DFT results

Ag<sub>2</sub>Bi<sub>4</sub>WO<sub>10</sub> (Pc) / optB86b-vdW / magnetization M 0.00 Bohr magnetons per atom
Zn<sub>3</sub>InPS<sub>3</sub> (R3m), temperature: 300 / Boltzmann equation in PET-MAD, on a structure that the potential relaxed and DFT didn't / off-diagonal share of the lattice thermal conductivity at 300 K in an MLIP-based BTE calculation 1.00 % / relative contribution of four-phonon processes to the scattering of heat-carrying modes at 300 K, from the Boltzmann transport equation with a machine-learned potential 13.0 % / mean free path above which phonons carry half of the heat at 300 K (Boltzmann transport, machine-learned potential) 305.6 nm / phonon thermal conductivity along a at 300 K from the BTE with MLIP force constants 17.91 W/(m·K) / lattice thermal conductivity κ<sub>b</sub> at 300 K from BTE calculations with an ML potential 17.91 W/(m·K) / c-axis lattice thermal conductivity at 300 K from the Boltzmann transport equation with a machine-learned potential 18.21 W/(m·K)
AlNb3O6 (P6322) / HSE / theoretical smallest direct gap 2.35 eV / theoretical electronic band gap E<sub>g</sub> with SOC included 2.06 eV / density ρ 6.15 g cm⁻³ / decomposition energy ΔE<sub>d</sub> (compound minus competing phases) 59 meV atom⁻¹
(110)-oriented MgHg<sub>2</sub> surface (P4/nmm) / r²SCAN / surface energy per unit area 0.48 J/m²
HfMoTe2Se2 (P-3m1) / rev-vdW-DF2 / enthalpy of formation -0.78 eV per atom
AgInSi<sub>2</sub>AsP<sub>3</sub> (P1) / HSE / theoretical bandgap 1.59 eV
ordered RbGa<sub>0.5</sub>Al<sub>0.5</sub>Sn<sub>2</sub> (Cc) / r²SCAN / density ρ 5.01 g cm⁻³ / decomposition energy ΔE<sub>d</sub> (compound minus competing phases) 72 meV atom⁻¹ / atomization energy per atom 2.79 eV per atom
ZnAl<sub>2</sub>GeN<sub>4</sub> (P-42m) / r²SCAN / enthalpy of formation -0.95 eV per atom
Cs<sub>2</sub>CuNbTe<sub>4</sub> (Fddd) / r²SCAN / density ρ 4.75 g cm⁻³ / decomposition energy ΔE<sub>d</sub> (compound minus competing phases) 2 meV atom⁻¹ / atomization energy per atom 3.44 eV per atom
Na4B5C5 (C2/m) / r²SCAN / magnetization M 0.00 Bohr magnetons per atom
Sc4SiTe3 (P2/c) / r²SCAN / enthalpy of formation -1.24 eV per atom
Al<sub>2</sub>Ge<sub>2</sub>O<sub>7</sub> (P2/m) / r²SCAN / bulk modulus K 213 GPa
Pt<sub>2</sub>Ga<sub>2</sub>O<sub>7</sub> (P2/m) / r²SCAN / enthalpy of formation -1.28 eV per atom
CsDySb<sub>2</sub>Se<sub>5</sub> (Pnma) / r2SCAN+rVV10 / density ρ 5.66 g cm⁻³ / decomposition energy ΔE<sub>d</sub> (compound minus competing phases) 5 meV atom⁻¹
Rb<sub>2</sub>Hg<sub>3</sub>Se<sub>2</sub>S<sub>2</sub> (Pbcn) / r²SCAN / rigidity modulus 9 GPa / Young's modulus 24 GPa
HfNb3O6 (R-3) / r²SCAN / bulk modulus K 152 GPa